Simulation summary

## clean β-Si3N4(0001) surface, S atom (in F2S; bonded to 2 F, and to 2 N of the surface) of reacted SF6 (split into F2S (on N) and 4 × F (on Si)), surface coverage 0.67 nm⁻²
r²SCAN on r²SCAN+rVV10 geometries results
remark: the surface is metastable, as it has a lower form; other products may be lower
S Bader charge (ground state): 3.52 e
Bader atomic charge q(S) in the core-hole final state, hole charge counted: 2.15 e
adsorbate Bader electron gain in the core-hole state (overstates charge transfer): 1.81

## a-In-Zn-O (cation ratio In:Zn = 1:5), metal with a share of the trapped electrons at an O vacancy (charge 0)
r²SCAN ΔSCF results
remark: not checked against measurements; a learned potential made the glass; some sites may ionize in a larger cell; some sites include a lasting rearrangement of the glass
mean In 3d core-level binding-energy shift over 11 In sites (relative to the In mean in the defect-free film): -0.28 eV
In 3d BE shift vs. the defect-free film's In mean (lowest of 11 In sites): -0.97 eV
Eb(In 3d, highest of 11 In sites) − Eb(In 3d, defect-free film mean): 0.06 eV
In 3d ΔBE spread (1σ over the 11 selected sites that are In): 0.29 eV
mean In 3d core-level binding-energy shift over the 5 sites bonded to 3 O (relative to the In mean in the defect-free film): -0.15 eV
mean In 3d core-level binding-energy shift over the 5 sites bonded to 4 O (relative to the In mean in the defect-free film): -0.40 eV